Simulation summary

[HISS] ScMnH₅ (C2/c) (remark: doubtful: the run may have ended in a false, metastable or unconverged electronic or spin state): computed band gap = 0.00 eV
[HSE06+D3(BJ)] C₁₂H₁₀Cl₂HgN₂O₄ (P-1): computed smallest direct gap = 3.566 eV